Simulation summary

Within phonons alone in r²SCAN, at 300 K, hexagonal Ag5Mg (P-62m, No. 189) is found to have a mean free path of electrons at 300 K in r2SCAN, with any correction for spin-orbit coupling of 31.4 nm and a phonon-limited resistivity at 300 K in r2SCAN, with any correction for spin-orbit coupling of 3.26 μΩ cm.

Ti2NbBi (P4/mmm) was studied in the Boltzmann equation for a metal (on r²SCAN's electron-phonon coupling, with PBEsol's spin-orbit correction), where its mean free path of electrons at 300 K in r2SCAN, with any correction for spin-orbit coupling equals 4.2 nm, its phonon-limited resistivity at 300 K equals 35.23 μΩ cm, its resistivity at 300 K of a square wire 8 nm wide in r2SCAN, with any correction for spin-orbit coupling equals 35.1 μΩ cm, its Drude lifetime of the electrons at 300 K in r2SCAN, with any correction for spin-orbit coupling equals 9.8 fs, its ratio of the highest to the lowest resistivity by direction in r2SCAN, with any correction for spin-orbit coupling equals 1.68 and its phonon-limited resistivity at 300 K along the best direction in r2SCAN, with any correction for spin-orbit coupling equals 25.75 μΩ cm.

monoclinic Ta2Zr2C3 (C2/m, No. 12) was studied in the Boltzmann equation for a metal (on r²SCAN's electron-phonon coupling, with PBEsol's spin-orbit correction), where its mean free path of electrons at 300 K in r2SCAN, with any correction for spin-orbit coupling equals 8.7 nm, its phonon-limited resistivity at 300 K in r2SCAN, with any correction for spin-orbit coupling equals 21.83 μΩ cm, its resistivity at 300 K of a square wire 8 nm wide in r2SCAN, with any correction for spin-orbit coupling equals 29.0 μΩ cm, its Drude lifetime of the electrons at 300 K in r2SCAN, with any correction for spin-orbit coupling equals 14.7 fs, its ratio of the highest to the lowest resistivity by direction equals 2.17 and its phonon-limited resistivity at 300 K along the best direction equals 14.84 μΩ cm.

Within the Boltzmann equation for a metal (on r²SCAN's electron-phonon coupling, with PBEsol's spin-orbit correction), orthorhombic Ir3La4Ge (Pmm2, No. 25) is found to have a mean free path of electrons at 300 K in r2SCAN, with any correction for spin-orbit coupling of 3.7 nm, a phonon-limited resistivity at 300 K in r2SCAN, with any correction for spin-orbit coupling of 73.46 μΩ cm, a resistivity at 300 K of a square wire 8 nm wide in r2SCAN, with any correction for spin-orbit coupling of 65.3 μΩ cm, a Drude lifetime of the electrons at 300 K in r2SCAN, with any correction for spin-orbit coupling of 8.5 fs, a ratio of the highest to the lowest resistivity by direction of 2.83 and a phonon-limited resistivity at 300 K along the best direction of 53.63 μΩ cm.

Zr2InN (P63/mmc) was studied in phonons alone in r²SCAN, at 300 K, where its mean free path of electrons at 300 K in r2SCAN, with any correction for spin-orbit coupling equals 6.6 nm and its phonon-limited resistivity at 300 K in r2SCAN, with any correction for spin-orbit coupling equals 31.47 μΩ cm.

monoclinic WSc2C2 (C2/c, No. 15) was studied in the Boltzmann equation for a metal (on r²SCAN's electron-phonon coupling, with PBEsol's spin-orbit correction), where its mean free path of electrons at 300 K in r2SCAN, with any correction for spin-orbit coupling equals 6.1 nm, its phonon-limited resistivity at 300 K equals 36.29 μΩ cm, its resistivity at 300 K of a square wire 8 nm wide in r2SCAN, with any correction for spin-orbit coupling equals 54.7 μΩ cm, its Drude lifetime of the electrons at 300 K in r2SCAN, with any correction for spin-orbit coupling equals 15.7 fs, its ratio of the highest to the lowest resistivity by direction in r2SCAN, with any correction for spin-orbit coupling equals 1.38 and its phonon-limited resistivity at 300 K along the best direction in r2SCAN, with any correction for spin-orbit coupling equals 30.25 μΩ cm.

Mg4NiIn (Immm) was studied in phonons alone in r²SCAN, at 300 K, where its mean free path of electrons at 300 K in r2SCAN, with any correction for spin-orbit coupling equals 14.3 nm and its phonon-limited resistivity at 300 K equals 14.49 μΩ cm.

orthorhombic ZnMg3Li (Cmcm, No. 63) was studied in phonons alone in r²SCAN, at 300 K, where its mean free path of electrons at 300 K in r2SCAN, with any correction for spin-orbit coupling equals 23.3 nm and its phonon-limited resistivity at 300 K in r2SCAN, with any correction for spin-orbit coupling equals 6.83 μΩ cm.

tetragonal Al3Tc4 (I4/mmm, No. 139) was studied in phonons alone in r²SCAN, at 300 K, where its mean free path of electrons at 300 K in r2SCAN, with any correction for spin-orbit coupling equals 9.9 nm and its phonon-limited resistivity at 300 K equals 22.97 μΩ cm.

Within phonons alone in r²SCAN, at 300 K, Ti3CSe (Cmcm) is found to have a mean free path of electrons at 300 K in r2SCAN, with any correction for spin-orbit coupling of 4.5 nm and a phonon-limited resistivity at 300 K of 62.13 μΩ cm.

Within phonons alone in r²SCAN, at 300 K, L21 InCu2Sm is found to have a mean free path of electrons at 300 K in r2SCAN, with any correction for spin-orbit coupling of 8.4 nm and a phonon-limited resistivity at 300 K in r2SCAN, with any correction for spin-orbit coupling of 20.53 μΩ cm.

cubic ordered Hf0.25Ti0.75N (Pm-3m, No. 221) was studied in the Boltzmann equation for a metal (on r²SCAN's electron-phonon coupling, with PBEsol's spin-orbit correction), where its mean free path of electrons at 300 K in r2SCAN, with any correction for spin-orbit coupling equals 3.1 nm, its phonon-limited resistivity at 300 K equals 21.10 μΩ cm, its resistivity at 300 K of a square wire 8 nm wide in r2SCAN, with any correction for spin-orbit coupling equals 26.0 μΩ cm, its Drude lifetime of the electrons at 300 K in r2SCAN, with any correction for spin-orbit coupling equals 4.0 fs, its ratio of the highest to the lowest resistivity by direction in r2SCAN, with any correction for spin-orbit coupling equals 1.00 and its phonon-limited resistivity at 300 K along the best direction in r2SCAN, with any correction for spin-orbit coupling equals 21.10 μΩ cm.